Simulation summary

With r²SCAN, we obtain for LaRhPO (P4/nmm) an interband ε2 at 3 eV of 9.1 and an interband ε2 at 5 eV of 4.8.